First-principles data

Calculations on the reaction Mo((CH3)3CN)2(N(CH3)2)2(g) + 8/3 O3(g) → Mo(s) + 2 CH3C(CH2)CH3(g) + 4 CO2(g) + 7 H2(g) + 2 N2(g) with RPBE//rev-vdW-DF2 (remark: this method missed its lab check, putting depositions too far uphill) yield an electronic energy change of the reaction, ΔE of -17.17 eV, a reaction free energy ΔG(T = 200 °C, pi = 1 bar for each gas) of -25.85 eV, a reaction free energy ΔG(T = 300 °C, pi = 1 bar for each gas) of -27.34 eV and a reaction free energy ΔG(T = 400 °C, pi = 1 bar for each gas) of -28.85 eV.